compound & space group & system & theory & result \\
\hline
La2Rh2Ag & P2/m & (001) plane strained biaxially by +1.2% & r2SCAN meta-GGA & longest La bond length in the first coordination shell 2.891 Å; (001) out-of-plane strain -0.973 % \\
CaLaPdZn2 & Imm2 & (100) plane strained biaxially by -1.2% & r2SCAN meta-GGA & longest La bond length in the first coordination shell 3.807 Å; (100) out-of-plane strain 0.750 % \\